{"compound": "Pt2VS6", "space_group": "R-3", "system": "antiferromagnetic order between adjacent (0001) planes", "method": "rVV10", "maximum spin magnetic moment on a single atom [μB]": 1.216, "total energy referenced to the ferromagnetically initialised calculation [meV per V atom]": 17.33}
{"compound": "GaCuAu4", "space_group": "Cmmm", "method": "hybrid DFT (HSE06)", "remark": "doubtful: it relaxed to a cell whose proportions differ from the given one's by over 8%", "volume per atom [Å³ per atom]": 16}
{"compound": "Ge6S5", "space_group": "C2/m", "method": "PET-OMat-S (machine-learned potential)", "volume per atom [Å³ per atom]": 21}
{"compound": "UPS", "space_group": "I4/mmm", "method": "DFT-LDA", "remark": "doubtful: it includes the strain energy of another functional's geometry", "formation enthalpy [eV/atom]": -1.2}
{"compound": "Kr", "space_group": "Fm-3m", "system": "at 8 GPa", "method": "HSE06+D3", "volume per atom [Å³ per atom]": 29}
{"compound": "La2NiO4", "space_group": "I4/mmm", "method": "r2SCAN0", "calculated VBM–CBM gap [eV]": 3.8, "measured": "band gap 4.0 eV (K2NiF4 type)"}
{"compound": "Sn2HgCdMg4Se8", "space_group": "Pm", "method": "DFT (r2SCAN)", "calculated VBM–CBM gap [eV]": 1.4}
{"compound": "Mo2As3", "space_group": "C2/m", "system": "ε = +2% along [001], all other strain components zero", "method": "DFT (PBEsol)", "electronic DOS in a window of about ±0.2 eV centered on the Fermi energy [states/eV per atom]": 0.408, "elastic strain energy [meV/atom]": 5.498, "applied uniaxial stress (σ > 0 for tension) [GPa]": 5.062}
{"compound": "AgAu2Y3Cd2Mg", "space_group": "Ama2", "method": "hybrid DFT (HSE06)", "calculated VBM–CBM gap [eV]": 0.0}
{"compound": "YLiBr4", "space_group": "P2/m", "system": "ε = +2% along [010], all other strain components zero", "method": "LDA (VWN)", "calculated VBM–CBM gap [eV]": 3.0}
{"compound": "Sn2H2Cl4", "space_group": "P21/c", "method": "PBEsol+D3", "remark": "doubtful: it relaxed to a cell whose proportions differ from the given one's by over 8%", "orientationally averaged effective hole mass (harmonic average) [m0]": 1.341}
{"compound": "Mn4Ta2GeSi", "space_group": "P4/mmm", "method": "PET-OMat-S (machine-learned potential)", "bulk modulus [GPa]": 222}
{"compound": "monoclinic Ag2CO3", "method": "MGGAC", "calculated VBM–CBM gap [eV]": 1.0, "measured": "band gap 2.5 eV (monoclinic)"}
{"compound": "Au3CuRb4O8", "space_group": "Cm", "system": "at 2 GPa", "method": "DFT (r2SCAN)", "volume per atom [Å³ per atom]": 19}
{"compound": "AlTlAgLiS4", "space_group": "I-4", "method": "mBJ", "calculated min. direct gap [eV]": 1.886}
{"compound": "Al2Ni3PtHf2", "space_group": "P3m1", "method": "DFT (PBEsol)", "volume per atom [Å³ per atom]": 15}